Formula, Case, Theory, Remark, Result
Si(110) with every top Si atom bearing a single H, "etch step (*Si)(*SiH)2SiI + I(g) → (*SiH)2SiI2 + *Si• (I• breaking the Si-Si back bond), 1.25 nm² slab cell", transition-state theory on HSE06-D3(BJ)//r2SCAN+rVV10 with a CCSD(T) cluster correction, this method missed its lab check on barriers; semilocal DFT tends to lower or remove radicals' barriers; without the halogen atom's spin-orbit coupling, "common logarithm of the reaction frequency per free site in s⁻¹ at 25 °C, gas supplied at 1 Torr -3.8; common logarithm of the reaction frequency per free site in s⁻¹ at 250 °C, gas supplied at 1 Torr -0.3; common logarithm of the reaction frequency per free site in s⁻¹ at 600 °C, gas supplied at 1 Torr 1.6"
H-covered Ge(111) with one adatom bound to each topmost Ge, "etch step (*Ge)2GeCl2 + HCl(g) → (*Ge)GeCl3 + *GeH (HCl breaking the Ge-Ge back bond; once the site has reacted with 1 HCl), A_cell = 1.25 nm²", transition-state theory on r2SCAN+rVV10, this method missed its lab check on barriers, "decadic logarithm of the barrier-crossing frequency per vacant site in s⁻¹ from the gas at 1 Torr and 25 °C -20.9; decadic logarithm of the barrier-crossing frequency per vacant site in s⁻¹ from the gas at 1 Torr and 250 °C -10.5; decadic logarithm of the barrier-crossing frequency per vacant site in s⁻¹ from the gas at 1 Torr and 600 °C -4.8; log10 k (k in s⁻¹, reaction from the adsorbed state, 25 °C) -15.4; log10 k (k in s⁻¹, reaction from the adsorbed state, 250 °C) -3.5"
β-Si3N4(0001) with 6.0 NH2 and 6.0 NH per nm², "reaction N-SiH2(NEt2)* + NH2 → N-SiH2(NEtCHMe)* + NH3 (hydrogen abstraction by a radical; following N-H* + SiH2(NEt2)2 → N-SiH2(NEt2)* + HNEt2; the grafted Si is bonded to one NH of the surface), 1.50 nm² cell", transition-state theory on r2SCAN+rVV10, not checked against measurements, log10 of the number of barrier crossings per second per free site from the gas at 1 Torr and 200 °C 4.9; log10 of the number of barrier crossings per second per free site from the gas at 1 Torr and 300 °C 4.8; log10 of the number of barrier crossings per second per free site from the gas at 1 Torr and 400 °C 4.7
"hydroxylated α-cristobalite SiO2(101) (single silanols, 4.9 OH/nm²)", "reaction O-SiH2I* + OH → O-SiHI* + H2O (hydrogen abstraction by a radical; following O-H* + SiH2I2 → O-SiH2I* + HI; the grafted Si is bonded to one O of the surface), A_cell = 1.63 nm²", transition-state theory on HSE06-D3(BJ)//r2SCAN+rVV10 with a ωB97M-V cluster correction, not checked against measurements; a lower path may exist; depends by tenths of an eV on whether the radical is hydrogen-bonded; depends on whether the radical takes a hydrogen bond; the saddle may be that of another motion, log10 of the number of barrier crossings per second per free site from the gas at 1 Torr and 200 °C 5.0; log10 of the number of barrier crossings per second per free site from the gas at 1 Torr and 300 °C 4.8; log10 of the number of barrier crossings per second per free site from the gas at 1 Torr and 400 °C 4.7; base-10 logarithm of the forward reaction rate constant (s⁻¹) from the adsorbed complex at 100 °C 11.0; base-10 logarithm of the forward reaction rate constant (s⁻¹) from the adsorbed complex at 200 °C 11.5; base-10 logarithm of the forward reaction rate constant (s⁻¹) from the adsorbed complex at 300 °C 11.8
hydroxylated α-Al2O3(0001) with 15.3 bridging OH per nm², "reaction O-H* + GeH4 → O-GeH3* + H2 (first ligand exchange), A_cell = 1.37 nm²", transition-state theory on HSE06-D3(BJ)//r2SCAN+rVV10, r2SCAN+rVV10 missed its lab check on barriers, log10 of the number of barrier crossings per second per free site from the gas at 1 Torr and 100 °C -21.1; log10 of the number of barrier crossings per second per free site from the gas at 1 Torr and 200 °C -16.3; log10 of the number of barrier crossings per second per free site from the gas at 1 Torr and 300 °C -13.1; log10 of the number of barrier crossings per second per free site from the gas at 1 Torr and 400 °C -10.8; base-10 logarithm of the forward reaction rate constant (s⁻¹) from the adsorbed complex at 100 °C -16.1; base-10 logarithm of the forward reaction rate constant (s⁻¹) from the adsorbed complex at 200 °C -10.5
clean (11-20) surface of 4H-SiC, "etch step CHF3(g) → CF2 (on 1 C and 1 Si) + F (on 1 Si) + H (on 1 C) (CHF3 breaking its C-F bond), 1.07 nm² slab cell", transition-state theory on RPBE//r2SCAN+rVV10, not checked against measurements; other bonds change too, "common logarithm of the reaction frequency per free site in s⁻¹ at 25 °C, gas supplied at 1 Torr -3.8; common logarithm of the reaction frequency per free site in s⁻¹ at 250 °C, gas supplied at 1 Torr -1.4; common logarithm of the reaction frequency per free site in s⁻¹ at 600 °C, gas supplied at 1 Torr 0.2"
unpassivated clean GaAs(110) surface, "reaction Sb(CH3)3(g) → Sb(CH3)2* + CH3* (dissociative adsorption; Sb(CH3)2 goes to the As atom and CH3 to the Ga atom) at two bonded surface atoms (bare Ga and bare As), in-plane supercell area 1.35 nm²", transition-state theory on rev-vdW-DF2//r2SCAN+rVV10, r2SCAN+rVV10 missed its lab check on barriers; a higher saddle may lie on the way, "log10 of the number of barrier crossings per second per free site from the gas at 1 Torr, 400 °C -6.1; log10 of the number of barrier crossings per second per free site from the gas at 1 Torr, 550 °C -4.8; log10 of the number of barrier crossings per second per free site from the gas at 1 Torr, 700 °C -3.9; log10 of the surface reaction rate constant in s⁻¹, starting from the adsorbed state, at 400 °C 0.1; log10 of the surface reaction rate constant in s⁻¹, starting from the adsorbed state, at 550 °C 2.4; log10 of the surface reaction rate constant in s⁻¹, starting from the adsorbed state, at 700 °C 4.0"